DFT results

Task: estimate the HISS result for a Ga dangling bond (backed by two As and one O) with Si in place of the Ga near the interface of Al2O3 on cation-terminated In0.5Ga0.5As(001) (0.4 Å below interface 1 on the In0.5Ga0.5As side, top Al2O3/cation-terminated In0.5Ga0.5As(001) interface) (remark: one site in one model; a metastable level in HSE06; a nearby site is lower; a lower state of another sort isn't counted; the same calculation in HSE06 missed its lab check).
Answer: transition level above valence band of In0.5Ga0.5As (-1/-2) 0.79 eV